zincblende Si0.5Ge0.5, silicon–germanium divacancy (V(Si)–V(Ge)), chemically ordered alloy, spin-1 defect in charge state -2 with nearly Cs symmetry by r2SCAN on HSE06 geometries → total spin population on the Ge atoms 1.24 electrons, total spin population on the Si atoms 0.76 electrons
diamond cubic Si in Fd-3m, Ge on Si's site next to interstitial Si, charge +1, spin 1/2, about Cs symmetry by PBEsol on HSE06 geometries (remark: this charge is never the stable one) → total spin population on the Ge atoms 0.02 electrons, total spin population on the Si atoms 0.98 electrons